Calculated properties

Calculations on gaseous GeF3(NH2) (name: aminotrifluorogermane) with ωB97M-V//ωB97X-D3(BJ) yield a Ge 4s character of the added electron's orbital in the geometry-optimised anion of 32 %, a F 2p character of the added electron's orbital in the geometry-optimised anion of 27 %, a Ge 4p character of the added electron's orbital in the geometry-optimised anion of 27 %, a share of the attached electron's orbital in the relaxed anion not accounted for by the isolated atoms' occupied shells of 5 % and an RMS radius of the excess-electron orbital in the relaxed anion of 1.7 Å.